α-aluminum(III) oxide (R-3c, No. 167), yttrium–carbon complex (Y$_{\mathrm{Al}}$–C$_{\mathrm{O}}$), lowest-energy structure taken separately for each charge; HSE06 (remark: the supercell may bias an open shell's anisotropy; not checked against measurements); slope of the formation energy with tensile biaxial strain in the (001) plane (charge 0) -523 meV/%; slope of the formation energy with tensile strain under uniaxial stress along [100] (charge 0, minimum over orientations) -219 meV/%; slope of the formation energy with tensile strain under uniaxial stress along [100] (charge 0, maximum over orientations) -152 meV/%